Within transition-state theory on r2SCAN+rVV10, the reaction HfCl4 → HfCl3* + Cl* at a full inhibitor layer of thiophene (bound by thiophene → C4H3S* + ½ H2; 4.7 per nm²), less one molecule per cell, on Cu (111), bare (1.48 nm² cell, gas at 10 Pa) (remark: not checked against measurements; an unconfirmed saddle; the inhibitors move aside, over an unknown barrier; the product can fall back, so it assumes a further step that takes 1 s; with estimated vibrations) is found to have a log10 of the site-normalised net rate (s⁻¹) at 150 °C, parallel reactions not considered of -7.4, a log10 of the site-normalised net rate (s⁻¹) at 250 °C, parallel reactions not considered of -8.3 and a log10 of the site-normalised net rate (s⁻¹) at 350 °C, parallel reactions not considered of -8.9.